LDA run on vacancy-compensated 12.5 cation% Y-doped HfO2 in the polar Pca21 structure (3.12% of O sites vacant, dopants grouped on neighbouring cation sites), Hf28Y4O62 periodic cell, no epitaxial constraint, relaxed lattice finished: mean static dielectric constant at fixed strain = 23.2, εa at fixed strain (static, long axis) = 20.5, b-axis static k value at fixed strain = 23.8, clamped static relative permittivity along the polar axis c = 25.3
r²SCAN+rVV10 run on GaF3(01-12) surface at its five-coordinated site, reaction Ga* + TMEDA(g) → Ga(TMEDA)* (TMEDA = tetramethylethylenediamine) at a top Ga atom (originally bonded to 5 F), simulation cell with a 2.01 nm² cross-section parallel to the surface (remark: not checked against measurements) finished: ligand-uptake reaction energy = -3.34 eV
DD-r²SCAN run on rutile TiO2 (P4_2/mnm), silver atom occupying a titanium lattice site (AgTi), N↑ − N↓ equivalent to 0 μB at q = -1 and 1 μB at q = -2, higher-lying local minimum at q = -2 (remark: the spin is unsure; a lower electronic state was found; depends on the cell's size; the host also self-traps holes; such values missed their lab check) finished: vertical emission energy for radiative capture of a hole by the defect in charge state -2 = 0.24 eV, Franck-Condon photoionization energy for hole release from charge -1 = 2.26 eV
ωB97M-V/C-PCM//B3LYP-D4 run on Si–Si bond breaking by HCl attack on SiH(SiH3)2-SiH3 in water (cluster model for Si), 3 additional explicit water molecules, 1 M preassociated etchant, direct pathway without adduct formation (remark: this method missed its lab check; the change with temperature is unreliable) finished: decadic logarithm of the Eyring–Polanyi rate per bond in s⁻¹ at 80 °C with the pre-formed etchant complex at 1 mol dm⁻³ = -10.1
rev-vdW-DF2 run on the reaction CHC(O)CCHCHC* → CCHCHCCO* + CH* on Rh(211) (remark: this method missed its lab check) finished: intrinsic activation energy of the surface step, from the adsorbed reactant = 0.92 eV
harmonic transition-state theory on r²SCAN+rVV10//rev-vdW-DF2 run on *MoOCl4 → *MoCl4 + *O on Mo(321) predosed with oxygen to 10.8 atoms nm⁻², 1.11 nm² of surface per periodic cell (remark: the same calculation in rev-vdW-DF2 missed its lab check on clean surfaces' barriers; the layer rearranges into a higher form than its reference, and a lower one may exist; it may split as it lands; the barrier may be far too high, as the top wasn't joined to the reactant; no saddle, as the path falls straight to the products; may be too fast, as any rise to the separated fragments isn't counted) finished: log10 k_fwd (s⁻¹) at 200 °C = 6.5, log10 k_fwd (s⁻¹) at 300 °C = 7.5, log10 k_fwd (s⁻¹) at 400 °C = 8.3
r²SCAN run on an O vacancy in amorphous In-Ga-Zn oxide (In:Ga:Zn = 2:1:1), 171-atom sample no. 2 (remark: a learned potential made the glass; not checked against measurements; the RPA puts such levels lower in energy; corrected for the glass's own relaxation) finished: trap depth below EC of the (+2/0) level, with the energetically preferred site taken for each charge = -0.57 eV
r²SCAN+rVV10 run on the 180° domain wall on (10-10) in R3c LiTaO3, the X wall, at -1% biaxial strain across the polar axis finished: domain wall thickness 2ξ from a hyperbolic tangent fit = 2.0 Å
rev-vdW-DF2 run on reaction Ni(CH2CHCH2)(Cp)* → Ni(cyclo[CCHCHCHCH])(CH2CHCH2)* + H* on Al/Ni-terminated NiAl(110) (remark: this method puts whole depositions too far uphill) finished: energy change of the surface reaction, each species adsorbed on its own = -0.82 eV
DLPNO-CCSD(T)/CBS//B3LYP-D4 plus ωB97M-V/SMD solvation with no outer waters run on substitution of Br⁻ for H2O in [AuBr2(H2O)2]⁺ to form [AuBr3(H2O)] in aqueous solution (remark: the same calculation in ωB97M-V/SMD missed its lab check; the method's mean absolute error on like measurements is 9.5 log units) finished: log10 of the stability constant at 25 °C = 20.8
HSE06 on r²SCAN geometries run on amorphous InGaZnO_x (In/Ga/Zn molar ratio 5/1/6), In atom (bonded to 6 O; 2.51 Å from the defect) at interstitial H (charge +1; as a hydroxyl; nearest metals Zn at 2.4 Å, Zn at 2.5 Å, In at 2.5 Å, Zn at 2.5 Å and Ga at 2.6 Å) (remark: such values missed their lab check, which had only other elements; a learned potential made the glass) finished: QCC C_Q for In-115 = -243 MHz
B2GP-PLYP-D3(BJ)//ωB97X-D3(BJ) run on the gas-phase dissociative ionization e⁻ + HfCpH → HfH⁺ + Cp + 2 e⁻ (remark: not checked against measurements; a ground state's spin is unsure; a structure keeps a stray imaginary mode) finished: thermodynamic threshold (T = 0 K) = 11.44 eV
PW6B95-D3(BJ)//ωB97X-D3(BJ) run on gas-phase protolysis Mo(CH2CHCH2)Cp(CO)2 + CH3OH → Mo(CH2CHCH2)(CH3O)(CO)2 + CpH (remark: the same calculation in ωB97M-V missed its lab check on activation energies; the saddle lies below the separated products; part of the path wasn't followed, so the barrier may be higher) finished: singlet TS enthalpy relative to isolated reactants (T = 298 K) = 149.7 kJ/mol
CCSD(T)//ωB97X-D3(BJ) run on the gas-phase dissociative electron attachment e⁻ + AsOF2 → AsOF⁻ + F (remark: not checked against measurements) finished: thermodynamic threshold (T = 0 K) = 1.14 eV
r²SCAN+rVV10 run on Si(111) with every top Si atom bearing a single F, etch step (*Si)3Si• + CHF3(g) → (*Si)3SiF + CHF2(g) (the dangling bond taking F from CHF3), simulation cell with a 1.15 nm² cross-section parallel to the surface (remark: this method missed its lab check on barriers; semilocal DFT tends to lower or remove radicals' barriers) finished: barrier height measured from the adsorbed state = 0.91 eV, transition state energy with respect to the separated reactants = 0.68 eV, reverse barrier height referenced to an intermediate = 1.16 eV, overall energy barrier, desorption included (largest energy rise from any state to any later state) = 0.91 eV
r²SCAN+rVV10 run on t-phase Hf0.5Zr0.5O2 (P42/nmc) with 3.12% Ba (cation-site basis) and 1.56% compensating O vacancies (O-site basis), Zr16Hf15BaO63 SQS supercell, one configuration, matched to the polar phase's (001) plane at +3% biaxial strain, own lowest-energy orientation (remark: the tetragonal cell is distorted, and is tetragonal only on average) finished: effective coordination number of oxygen = 3.0, mean bond distance of O to its bonded neighbours = 2.130 Å